DFT results

| Crystal | Space group | System | Theory | Remark | Substitution energy [eV] |
|---|---|---|---|---|---|
| Magnéli phase Ti6O11 | P-1 | Bi substituting for Ti (site 5 of 6), 1 in 12 | HSE06 hybrid DFT | doubtful: it includes the strain energy of another functional's geometry | 5.92 |